DFT results

Ar diffusion along the Σ5 (310)[001] symmetric tilt grain boundary in fcc Rh
functional: DFT (PBEsol)
remark: the same calculation in r2SCAN missed its lab check; may depend on the cell's width
Ar interstitial(cy) migration barrier along [001]: 1.60 eV